1. CdZnW2O8 (P2): mBJ average electron effective mass 2.86 m_0
2. cubic HfO2 (Fm-3m), at 9 GPa: DFT-LDA average electron effective mass 0.77 m_0
3. S5SeW3, atomically thin sheet, uniaxial strain ε_xx = +2.25%, x ∥ shortest lattice vector: BLYP average electron effective mass 0.32 m_0
4. GeSc2Te4 (I-4m2, no. 119): GGA-PBE (remark: doubtful: the gap is so narrow that the bands may be inverted) average electron effective mass 0.41 m_0
5. HgMg2SeTe2 (P3m1, no. 156): GGA-PBEsol average electron effective mass 0.08 m_0
6. cubic boron phosphide: GLLB-SC average electron effective mass 0.31 m_0; vs lab value: electron mass = 0.67 m_e (zincblende, 300 K)
7. Al2InO6Sc (Cm, no. 8): r²SCAN average electron effective mass 0.41 m_0
8. LaO6Sc2Y (Fm-3m, no. 225), constrained to the LaYAl2O6 lattice: GGA-PBEsol average electron effective mass 0.46 m_0
9. O6Si2Zr (C222, no. 21), under uniaxial strain of +2% in the [100] direction, other dimensions fixed: GGA-PBE average electron effective mass 0.65 m_0
10. Be3MgO4 (I-42m, no. 121): r²SCAN+rVV10 average electron effective mass 0.48 m_0
11. Al2O5Zn2 (P63/mmc, no. 194): GGA-PBEsol average electron effective mass 0.30 m_0
12. HfO6SnSr2 (P4/mmm, no. 123): r²SCAN average electron effective mass 0.33 m_0
13. S3Se4TeW4 (Cm, no. 8): r²SCAN+D3(BJ) (remark: doubtful) average electron effective mass 0.44 m_0
14. GeO8Si3 (P3, no. 143), -1.6% uniaxial strain parallel to [0001]: PBE+D3(BJ) average electron effective mass 0.62 m_0
15. K3Cl2Br (P-3m1), +1% biaxial strain in the (0001) plane: SCAN average electron effective mass 0.39 m_0
16. AlCuGeSe4 (I-4, no. 82): vdW-DF-C09 (remark: doubtful) average electron effective mass 0.16 m_0